DFT results

Cd1 Pb4 Te5 (space group I4/mmm)
functional: DFT (PBEsol)
energy of formation: -0.34 eV per atom

AgNaAl2Te4 (space group I-4)
functional: SG4
energy of formation: -0.37 eV per atom